Computed values

We ran HSE06 on La on Zr's site next to W on Hf's site in HfZrO4 (Pc) (polar orthorhombic phase, Hf and Zr in alternate (001) planes, charge 0, spin 1/2, about C1 symmetry, nucleus: W with 7 O at 1.85 to 2.28 Å, part of the defect and with the most spin) (remark: transition-metal guests' couplings missed their lab check; much of the isotropic part may be the PAW potential's error; the PAW potential made test molecules' isotropic parts too large; the orbital term is left out, and may be large; the isotropic part lacks core polarization; in a test radical the isotropic part was over 25% off the all-electron value) and found that its principal ¹⁸³W hyperfine value (smallest in size) is -141 MHz, its principal ¹⁸³W hyperfine value (middle in size) is -147 MHz and its principal ¹⁸³W hyperfine value (largest in size) is -250 MHz.

When a Sc–Ta defect pair (Sc(Zr)–Ta(Zr)) in monoclinic ZrO₂ (charge +1, spin 1/2, about C1 symmetry, nucleus: Sc with 7 O at 2.06 to 2.27 Å, part of the defect, 2.14 Å from the atom with the most spin) is calculated with HSE06 (remark: transition-metal guests' couplings missed their lab check), the isotropic ⁴⁵Sc hyperfine coupling a is -13.7 MHz and the axial ⁴⁵Sc hyperfine coupling b (A∥ = a + 2b) is 0.39 MHz.